BaAl2 (Fd-3m) was studied in r²SCAN, where its TCR at 300 K equals 0.36 % per K, its resistivity ρ at T = 77 K equals 5.4 micro-ohm cm, its lowest 8 nm nanowire resistivity among the three axes at 300 K equals 50 micro-ohm cm, its current-weighted electron mean free path at 300 K equals 5.2 nm, its Drude momentum relaxation time at 300 K equals 6.3 fs and its κ_e (Wiedemann–Franz, 300 K) equals 23 W/mK.

Sr2Ca2In2N (I41/amd) was studied in r²SCAN, where its TCR at 300 K equals 0.35 % per K, its resistivity ρ at T = 77 K equals 12 micro-ohm cm, its lowest 8 nm nanowire resistivity among the three axes at 300 K equals 68 micro-ohm cm, its current-weighted electron mean free path at 300 K equals 7.8 nm, its Drude momentum relaxation time at 300 K equals 16 fs and its κ_e (Wiedemann–Franz, 300 K) equals 13 W/mK.

YMgPd (P-62m) was studied in r²SCAN, where its TCR at 300 K equals 0.35 % per K, its resistivity ρ at T = 77 K equals 11 micro-ohm cm, its lowest 8 nm nanowire resistivity among the three axes at 300 K equals 42 micro-ohm cm, its current-weighted electron mean free path at 300 K equals 4.1 nm, its Drude momentum relaxation time at 300 K equals 7.7 fs and its κ_e (Wiedemann–Franz, 300 K) equals 13 W/mK.

NbGa2Al (I-4m2) was studied in r²SCAN, where its TCR at 300 K equals 0.39 % per K, its resistivity ρ at T = 77 K equals 2.2 micro-ohm cm, its lowest 8 nm nanowire resistivity among the three axes at 300 K equals 80 micro-ohm cm, its current-weighted electron mean free path at 300 K equals 38 nm, its Drude momentum relaxation time at 300 K equals 56 fs and its κ_e (Wiedemann–Franz, 300 K) equals 34 W/mK.

Within r²SCAN, Ta2N (P-31m) is found to have a TCR at 300 K of 0.37 % per K, a resistivity ρ at T = 77 K of 4.9 micro-ohm cm, a lowest 8 nm nanowire resistivity among the three axes at 300 K of 28 micro-ohm cm, a current-weighted electron mean free path at 300 K of 6.1 nm, a Drude momentum relaxation time at 300 K of 10 fs and a κ_e (Wiedemann–Franz, 300 K) of 25 W/mK.

Within r²SCAN, Zr2CS MAX phase is found to have a TCR at 300 K of 0.44 % per K, a resistivity ρ at T = 77 K of 1.3 micro-ohm cm, a lowest 8 nm nanowire resistivity among the three axes at 300 K of 38 micro-ohm cm, a current-weighted electron mean free path at 300 K of 20 nm, a Drude momentum relaxation time at 300 K of 28 fs and a κ_e (Wiedemann–Franz, 300 K) of 46 W/mK.

YPt2Sn (P63/mmc) was studied in PBEsol+SOC, where its TCR at 300 K equals 0.35 % per K, its resistivity ρ at T = 77 K equals 4.0 micro-ohm cm, its lowest 8 nm nanowire resistivity among the three axes at 300 K equals 29 micro-ohm cm, its current-weighted electron mean free path at 300 K equals 7.9 nm, its Drude momentum relaxation time at 300 K equals 12 fs and its κ_e (Wiedemann–Franz, 300 K) equals 35 W/mK.

HfRh4Zn2Al (P4/mmm) was studied in r²SCAN, where its TCR at 300 K equals 0.37 % per K, its resistivity ρ at T = 77 K equals 1.1 micro-ohm cm, its lowest 8 nm nanowire resistivity among the three axes at 300 K equals 18 micro-ohm cm, its current-weighted electron mean free path at 300 K equals 31 nm, its Drude momentum relaxation time at 300 K equals 39 fs and its κ_e (Wiedemann–Franz, 300 K) equals 95 W/mK.